Computed values

According to PBEsol (partly with r2SCAN force constants) + T-matrix and Boltzmann transport, a Fe substitutional on Si in 3C-silicon carbide (charge state 0, 1×10²⁰ defects per cm³) (remark: the same calculation in r2SCAN missed its lab check; from a small supercell, whose images affect the defect strongly) has a mean phonon-defect scattering rate τ⁻¹ at 2 THz from the mass perturbation VM alone of 0.081 ns⁻¹, a mean phonon-defect scattering rate τ⁻¹ at 3 THz from the mass perturbation VM alone of 0.50 ns⁻¹, a mean phonon-defect scattering rate τ⁻¹ at 4 THz from the mass perturbation VM alone of 2.1 ns⁻¹, a mean phonon-defect scattering rate τ⁻¹ at 6 THz from the mass perturbation VM alone of 30 ns⁻¹, a mean phonon-defect scattering rate τ⁻¹ at 8 THz from the mass perturbation VM alone of 83 ns⁻¹ and a mean phonon-defect scattering rate τ⁻¹ at 12 THz from the mass perturbation VM alone of 37 ns⁻¹.